First-principles data

| Crystal | Symmetry | Theory | Index of refraction along a at a wavelength of 589 nm | RI at 589 nm (along b) | Refractive index n in the crystallographic c direction at λ = 589 nm |
|---|---|---|---|---|---|
| Ta2Sb2S7 | Imm2 | r2SCAN+rVV10 shifted to the HSE06 gap | 3.02 | 4.48 | 2.40 |